DFT results

Within DD-RSH-CAM, C14H8Fe2N6O4S4 (P-1) (at 2 GPa) is found to have a net magnetization of 0.05 μ_B/atom.

Within LDA (VWN), the Ni-Al compound NiAl2 (Fm-3m) (on the lattice of NiSi2) is found to have a net magnetization of 0.00 μ_B/atom.

Within HSE12, Co2Ir2CuRu2 (Pm) (on the lattice of Co2Ni2CuRu2) is found to have a net magnetization of 0.94 μ_B/atom.

UAs (P63/mmc) (started as NiAs type) was studied in r2SCAN (remark: doubtful: the cell isn't fully relaxed), where its net magnetization equals 1.47 μ_B/atom.

Within HSE06, Co2InAg3Ru4 (Amm2) is found to have a net magnetization of 1.17 μ_B/atom.

the Dy-Ag-Cu compound DyAgCu4 (F-43m) (+2% biaxial strain in the (111) plane) was studied in HSE06 (remark: doubtful: the cells may be in different spin or electronic states, so their differences needn't come from the stated change), where its net magnetization equals 0.89 μ_B/atom. Experimentally, unstrained DyAgCu4 (AuBe5 type, F-43m) has a saturation moment per atom of 1.47 μB (polycrystal, 4.2 K, extrapolated to infinite field, Faraday magnetization).

AsMnORh (Pmmn) (spins up-up-down-down) was studied in LDA, where its net magnetization equals 0.00 μ_B/atom.

Within PBEsol, the Ca-Gd-Ir-Pt compound CaGdIrPt (Amm2) is found to have a net magnetization of 1.75 μ_B/atom.

the Mn-Co-Al compound Mn4CoAl5 (P4/mmm) was studied in r2SCAN, where its net magnetization equals 1.00 μ_B/atom.

the silver nickel lead oxide Ag2NiPbO4 (P2/m) (on the lattice of Na2NiPbO4) was studied in r2SCAN, where its net magnetization equals 0.24 μ_B/atom.

Within r2SCAN, the Rh-Mn-In compound Rh2MnIn (P4/mmm) (spins parallel) is found to have a net magnetization of 1.16 μ_B/atom.

the scandium bismuth iron oxide ScBiFe2O6 (R3) (spins ferromagnetic) was studied in r2SCAN+rVV10, where its net magnetization equals 1.00 μ_B/atom.

Within rev-vdW-DF2, AsFe2I (R3m) (at 6 GPa) is found to have a net magnetization of 0.49 μ_B/atom.

Within HSE06, ClFeO (P2/c) is found to have a net magnetization of 0.00 μ_B/atom.

Within vdW-DF, the Sc-Nb-Fe compound ScNb4Fe5 (P4/mmm) is found to have a net magnetization of 0.30 μ_B/atom.

Mn5Ni6Al (Immm) was studied in HSE03, where its net magnetization equals 2.17 μ_B/atom.